{"compound": "indium gallium oxide (amorphous, 2 In per 1 Ga)", "system": "O atom (of a hydroxyl; neighbours In at 2.15 Å (which has 6 O), In at 2.16 Å (6 O); H at 0.969 Å; 0.97 Å from the defect) at interstitial H (charge +1; as a hydroxyl; nearest metals In at 2.5 Å, In at 2.6 Å, In at 2.8 Å, Ga at 2.9 Å and In at 3.0 Å), 1 eV broadening, energy scale calibrated to ZnO's measured peak", "method": "r2SCAN with half a core hole", "remark": "not checked against measurements; a learned potential made the glass; includes a lasting rearrangement of the glass", "X-ray absorption cross-section σ at O K-edge peak 1 of 3 [Mb]": 1.07, "peak absorption cross section at the oxygen K edge (2nd peak out of 3) [Mb]": 0.89, "maximum cross-section of the 3rd of 3 peaks in the O K-edge absorption spectrum [Mb]": 0.50}
{"compound": "a-InGaZnO₄ (cooling rate 270 K/ps)", "system": "O atom (neighbours Ga at 1.95 Å (which has 5 O), Zn at 2.02 Å (5 O), Zn at 2.04 Å (4 O), In at 2.25 Å (5 O)), defect-free, quenched sample 5, 1 eV broadening, energy scale calibrated to ZnO's measured peak", "method": "r2SCAN with a full core hole", "remark": "not checked against measurements; a learned potential made the glass", "X-ray absorption cross-section σ at O K-edge peak 1 of 3 [Mb]": 1.01, "peak absorption cross section at the oxygen K edge (2nd peak out of 3) [Mb]": 0.73, "maximum cross-section of the 3rd of 3 peaks in the O K-edge absorption spectrum [Mb]": 0.64}
{"compound": "amorphous phase of In-Ga-Zn-O with 2:3:1 cation stoichiometry", "system": "O atom (neighbours Ga at 1.84 Å (which has 5 O), Ga at 1.85 Å (4 O), In at 2.07 Å (6 O)), defect-free, quenched sample 6, 1 eV broadening, energy scale calibrated to ZnO's measured peak", "method": "r2SCAN with a full core hole", "remark": "not checked against measurements; a learned potential made the glass", "X-ray absorption cross-section σ at O K-edge peak 1 of 4 [Mb]": 0.86, "peak absorption cross section at the oxygen K edge (2nd peak out of 4) [Mb]": 0.84, "maximum cross-section of the 3rd of 4 peaks in the O K-edge absorption spectrum [Mb]": 0.99, "O K-edge NEXAFS peak height (absolute cross section, 4th of 4 peaks) [Mb]": 0.65}
{"compound": "amorphous In-Ga-Zn oxide (In:Ga:Zn = 1:2:1)", "system": "O atom (neighbours Ga at 1.84 Å (which has 4 O), Zn at 1.91 Å (4 O), In at 2.15 Å (5 O)), defect-free, quenched sample 6, 1 eV broadening, energy scale calibrated to ZnO's measured peak", "method": "r2SCAN with half a core hole", "remark": "not checked against measurements; a learned potential made the glass", "X-ray absorption cross-section σ at O K-edge peak 1 of 3 [Mb]": 1.17, "peak absorption cross section at the oxygen K edge (2nd peak out of 3) [Mb]": 0.58, "maximum cross-section of the 3rd of 3 peaks in the O K-edge absorption spectrum [Mb]": 0.42}